Simulation summary

According to r²SCAN+U, AgWF8 [Pm, no. 6] has a max. atomic moment of 0.36 μB, a saturation magnetization of 0.00 T and a ferromagnetic stabilization energy relative to the lowest competing magnetic order of -35 meV per magnetic atom.
At the r²SCAN+U level, Ni2Fe3F10 [C2/m, no. 12] shows a max. atomic moment of 3.51 μB, a saturation magnetization of 0.54 T and a ferromagnetic stabilization energy relative to the lowest competing magnetic order of -21.8 meV per magnetic atom.
According to r²SCAN, Fe2MnGa [R-3m, no. 166] (remark: the magnetic order is undecided) has a max. atomic moment of 3.28 μB, a saturation magnetization of 1.90 T, an unsigned degree of spin polarisation at EF of 60 % and a ferromagnetic stabilization energy relative to the lowest competing magnetic order of 0.0 meV per magnetic atom.
According to r²SCAN+U, LiBe2FeO4 [R-3m, no. 166] (remark: the magnetic order is undecided) has a max. atomic moment of 3.97 μB, a saturation magnetization of 0.90 T and a ferromagnetic stabilization energy relative to the lowest competing magnetic order of 0.0 meV per magnetic atom.
At the r²SCAN+U level, Sr4Mn2O7 [C2/m, no. 12] shows a max. atomic moment of 3.12 μB, a saturation magnetization of 0.00 T and a ferromagnetic stabilization energy relative to the lowest competing magnetic order of -135 meV per magnetic atom.
At the r²SCAN+U level, Rb3LiFeMoO8 [P3m1] shows a max. atomic moment of 1.44 μB, a saturation magnetization of 0.00 T and a ferromagnetic stabilization energy relative to the lowest competing magnetic order of -1 meV per magnetic atom.
According to r²SCAN, Ca12Pt7 [Im-3, no. 204] has a max. atomic moment of 0.04 μB, a saturation magnetization of 0.03 T and an unsigned degree of spin polarisation at EF of 3 %.
At the r²SCAN+rVV10 level, BiCmBr6 [R-3, no. 148] (remark: the magnetic order is undecided) shows a max. atomic moment of 6.75 μB, a saturation magnetization of 0.28 T and a ferromagnetic stabilization energy relative to the lowest competing magnetic order of 0.0 meV per magnetic atom.
At the r²SCAN level, Mn2Ga2O7 [Fd-3m] shows a max. atomic moment of 2.50 μB, a saturation magnetization of 0.67 T and a ferromagnetic stabilization energy relative to the lowest competing magnetic order of 13 meV per magnetic atom.
At the r²SCAN+U+rVV10 level, Mn(BF4)F2 [P21] (remark: the magnetic order is undecided) shows a max. atomic moment of 3.28 μB, a saturation magnetization of 0.50 T and a ferromagnetic stabilization energy relative to the lowest competing magnetic order of 0.0 meV per magnetic atom.
At the r²SCAN level, Am2O2(CN2) [P-3m1, no. 164] shows a max. atomic moment of 5.39 μB, a saturation magnetization of 0.00 T and a ferromagnetic stabilization energy relative to the lowest competing magnetic order of -10 meV per magnetic atom.
At the r²SCAN level, Cr2VS4 [Cm, no. 8] shows a max. atomic moment of 2.59 μB and a saturation magnetization of 0.00 T.
According to r²SCAN, Ag2FeIO6 [P21/c] has a max. atomic moment of 3.86 μB, a saturation magnetization of 0.00 T and a ferromagnetic stabilization energy relative to the lowest competing magnetic order of -48 meV per magnetic atom.
According to r²SCAN+U, Sr3CoO5 [R3m, no. 160] has a max. atomic moment of 2.94 μB, a saturation magnetization of 0.00 T and a ferromagnetic stabilization energy relative to the lowest competing magnetic order of -3 meV per magnetic atom.
At the r²SCAN+rVV10 level, Mn3(NH3)S3 [P21/m] shows a max. atomic moment of 4.28 μB, a saturation magnetization of 0.00 T and a ferromagnetic stabilization energy relative to the lowest competing magnetic order of -114.5 meV per magnetic atom.
At the GGA-PBE level, CrAu [P4/mmm, no. 123] shows a max. atomic moment of 3.36 μB, a saturation magnetization of 0.00 T, an unsigned degree of spin polarisation at EF of 0.0 % and a ferromagnetic stabilization energy relative to the lowest competing magnetic order of -431 meV per magnetic atom.
At the r²SCAN level, Mn2ZrSe4 [Cmmm, no. 65] shows a max. atomic moment of 4.36 μB, a saturation magnetization of 0.00 T and a ferromagnetic stabilization energy relative to the lowest competing magnetic order of -73 meV per magnetic atom.
According to r²SCAN, AgCdF4 [P21/c, no. 14] has a max. atomic moment of 0.56 μB, a saturation magnetization of 0.00 T and a ferromagnetic stabilization energy relative to the lowest competing magnetic order of -3 meV per magnetic atom.
At the r²SCAN level, CoMnSe2 [Cm, no. 8] shows a max. atomic moment of 4.16 μB, a saturation magnetization of 0.28 T, an unsigned degree of spin polarisation at EF of 100 % and a ferromagnetic stabilization energy relative to the lowest competing magnetic order of -159 meV per magnetic atom.
According to r²SCAN, Na3Co4O8 [R-3m] has a max. atomic moment of 0.44 μB, a saturation magnetization of 0.00 T and a ferromagnetic stabilization energy relative to the lowest competing magnetic order of -5 meV per magnetic atom.
According to r²SCAN+U, NiCrO(AsO4) [C2/c, no. 15] has a max. atomic moment of 2.44 μB, a saturation magnetization of 0.13 T and a ferromagnetic stabilization energy relative to the lowest competing magnetic order of -14 meV per magnetic atom.
According to GGA-PBE, W5FeB4 [P4/m, no. 83] has a max. atomic moment of 1.72 μB, a saturation magnetization of 0.19 T, an unsigned degree of spin polarisation at EF of 13 % and a ferromagnetic stabilization energy relative to the lowest competing magnetic order of 6 meV per magnetic atom.
At the r²SCAN level, Rb3GdCu2S4 [R-3m] shows a max. atomic moment of 6.97 μB, a saturation magnetization of 0.00 T and a ferromagnetic stabilization energy relative to the lowest competing magnetic order of -2 meV per magnetic atom.
At the r²SCAN level, NbFeBe4 [Cmmm, no. 65] shows a max. atomic moment of 2.05 μB, a saturation magnetization of 0.00 T, an unsigned degree of spin polarisation at EF of 0.0 % and a ferromagnetic stabilization energy relative to the lowest competing magnetic order of -16 meV per magnetic atom.
At the r²SCAN+rVV10 level, NaMn2AlO6 [C2/m, no. 12] (remark: the magnetic order is undecided) shows a max. atomic moment of 2.52 μB, a saturation magnetization of 0.68 T and a ferromagnetic stabilization energy relative to the lowest competing magnetic order of 0.0 meV per magnetic atom.
According to r²SCAN, MnRhTe [F-43m, no. 216] has a max. atomic moment of 4.05 μB, a saturation magnetization of 0.83 T and an unsigned degree of spin polarisation at EF of 66 %.
According to r²SCAN, NaNpO2(BO3) [P63/mmc, no. 194] has a max. atomic moment of 0.79 μB and a saturation magnetization of 0.00 T.
According to r²SCAN, HfV2S4 [Pmna, no. 53] has a max. atomic moment of 2.13 μB, a saturation magnetization of 0.00 T and a ferromagnetic stabilization energy relative to the lowest competing magnetic order of -277 meV per magnetic atom.
According to r²SCAN+rVV10, K2CuF4 [I4/mmm, no. 139] has a max. atomic moment of 0.77 μB, a saturation magnetization of 0.11 T, an unsigned degree of spin polarisation at EF of 100 % and a ferromagnetic stabilization energy relative to the lowest competing magnetic order of 0.0 meV per magnetic atom.
According to r²SCAN, Fe3Zn [Fm-3m] has a max. atomic moment of 2.89 μB, a saturation magnetization of 1.90 T, an unsigned degree of spin polarisation at EF of 18 % and a ferromagnetic stabilization energy relative to the lowest competing magnetic order of 123.7 meV per magnetic atom.
At the r²SCAN+U level, ZnCoO(PO4) [C2/c, no. 15] shows a max. atomic moment of 2.95 μB, a saturation magnetization of 0.00 T and a ferromagnetic stabilization energy relative to the lowest competing magnetic order of -137 meV per magnetic atom.
At the GGA-PBE level, WMn [Pm-3m, no. 221] shows a max. atomic moment of 0.88 μB, a saturation magnetization of 0.00 T, an unsigned degree of spin polarisation at EF of 0.0 % and a ferromagnetic stabilization energy relative to the lowest competing magnetic order of -19.9 meV per magnetic atom.